DFT results

| Formula | Symmetry | System | measured | Functional | Result |
|---|---|---|---|---|---|
| hcp Al(11-20) | P63/mmc | thickness t = 21.5 Å | Al (Fm-3m): mean surface energy 1.1 J/m² (300 K, approximate) | GGA-PBE | surface energy per unit area 0.98 J/m² |
| Al2NP | P3m1 | (11-20) surface, 7.0 Å film | - | DFT-LDA | EA 3.83 eV |
| Ga2InN3 | Cmc21 | - | - | TPSS | computed smallest direct gap 0.970 eV |
| RuMoIr2Si8 | P2/m | - | - | GGA-PBEsol | mass density 7.527 g/cm^3; avg. NN distance rNN 2.463 Å; lattice parameter along the a axis 7.401 Å; b lattice parameter 3.361 Å; c lattice constant 7.678 Å; β angle of the conventional unit cell 111.4 deg |
| As2Ga2InP | P3m1 | magnesium incorporated on the gallium sublattice (MgGa) (next to 1 As and 3 P), 1-in-8 replacement | - | PW91 | computed E_LUMO − E_HOMO 0.000 eV |
| Al3Ga2PSb4(11-20) | R3m | thickness t = 8.5 Å | - | GGA-PBEsol | computed Eg 0.66 eV |
| N5ScV4 | P4/mmm | neutral vanadium-site vacancy (v_V), calculated in a cell of 30 atoms | - | GGA-PBE | average outward breathing displacement of the defect's nearest neighbours 0.103 Å; maximum change in position of a host atom 0.197 Å |
| BaCd2SbBi | P3m1 | - | - | GGA-PBE | lowest zone-centre optic mode frequency (negative when imaginary) 33.72 cm⁻¹ |